Bi4In8Ga4O21 (space group Cm), wavelength: 633, thickness: 10
functional: PBEsol, from the optical spectrum
Drude plasma frequency: 3.80 eV

NdAg3As (space group P4/nmm)
functional: BEEF-vdW
mean atomic volume: 23.3 Å³ per atom